First-principles data

| Formula | Case | Method | Remark | Ionisation energy [eV] |
|---|---|---|---|---|
| zirconium sulfide ZrS2 | sheet, bilayer, parallel stacking, S over Zr | r2SCAN+rVV10 | - | 6.70 |
| ordered GaSe0.5S0.5 | sheet, two monolayers stacked with a 180° twist, sulfur above selenium | HSE06@PBE | doubtful | 6.01 |
| platinum oxide PtO2 | sheet, bilayer, 180° twist, O on top of O | LDA | - | 6.99 |
| MoSSe | sheet, bilayer, parallel stacking, S over Mo | vdW-DF-C09 | doubtful | 4.70 |
| molybdenum telluride MoTe2 | sheet, two monolayers in the same orientation, tellurium above tellurium | HSE06@PBE | doubtful: the step to a band edge, which was taken from another method's bands, may not hold here | 4.96 |
| InGaSSe | sheet, two layers, turned 180°, Se over a hollow | PBEsol+D3 | - | 5.73 |
| lead selenide PbSe | sheet, 2L, θ = 180°, Pb-over-hollow registry | LDA | doubtful | 6.06 |
| GeSb2Te4 | sheet | HSE06 | doubtful | 4.79 |